Calculated properties

AgBSe2 [I-42d, no. 122]; DFT (r2SCAN); density 6.01 g/cm³; energy above competing phases 54 meV/atom; cohesive energy 3.65 eV/atom